First-principles data

HSE03+SOC predicts that a (112̄0)-oriented surface of C2 Hf1 N1 Ti2 (No. 156) (t_film = 9.3 Å) has a workfunction of 3.5 eV.